β-gallium oxide (space group C2/m), Ti substituting for Ga, charge 0, spin 1/2, on the Ga site with 6 O at a mean 2.00 Å, about Cs symmetry, nucleus: O with 3 Ga at 1.86 to 2.05 Å and 1 Ti at 2.14 Å, 2.14 Å from the atom with the most spin, mean of 2 alike | HSE06 | ¹⁷O A-tensor eigenvalue of smallest magnitude -0.53 MHz | principal component of A(¹⁷O) with the second-largest magnitude 2.65 MHz | ¹⁷O A-tensor eigenvalue of largest magnitude 3.33 MHz | A_iso^core(¹⁷O) -0.06 MHz
HZO (HfZrO4) (space group Pc), complex of an O-site vacancy and La substituting for Zr, polar orthorhombic phase, Hf and Zr in alternate (001) planes, charge 0, spin 1/2, on the O site with 1 Hf and 2 Zr at a mean 2.11 Å, about C1 symmetry, nucleus: O with 2 Zr at 2.13 to 2.27 Å and 2 Hf at 2.14 to 2.17 Å, 2.17 Å from the atom with the most spin | HSE06 | ¹⁷O A-tensor eigenvalue of smallest magnitude -8.54 MHz | principal component of A(¹⁷O) with the second-largest magnitude -8.64 MHz | ¹⁷O A-tensor eigenvalue of largest magnitude -11.8 MHz | A_iso^core(¹⁷O) 0.57 MHz
theta-alumina, complex of an interstitial H atom and F substituting for O, charge +1, spin 1/2, on the O site with 3 Al at a mean 1.83 Å, about C1 symmetry, nucleus: O with 1 H at 1.44 Å and 3 Al at 1.79 to 1.94 Å, 1.44 Å from the atom with the most spin | HSE06 (remark: this charge is never the stable one) | ¹⁷O A-tensor eigenvalue of smallest magnitude -127 MHz | principal component of A(¹⁷O) with the second-largest magnitude -127 MHz | ¹⁷O A-tensor eigenvalue of largest magnitude -236 MHz | A_iso^core(¹⁷O) 28.9 MHz
m-zirconia, Mo substituting for Zr, charge +1, spin 1/2, about C1 symmetry, nucleus: O with 1 Mo at 1.88 Å and 2 Zr at 2.20 to 2.22 Å, 1.88 Å from the atom with the most spin | HSE06 | ¹⁷O A-tensor eigenvalue of smallest magnitude 7.23 MHz | principal component of A(¹⁷O) with the second-largest magnitude -12.7 MHz | ¹⁷O A-tensor eigenvalue of largest magnitude 15.0 MHz | A_iso^core(¹⁷O) 1.10 MHz